Au4InSb [P2/c]
functional: AM05
density of states within about 0.4 eV of the Fermi level: 0.367 states/eV per atom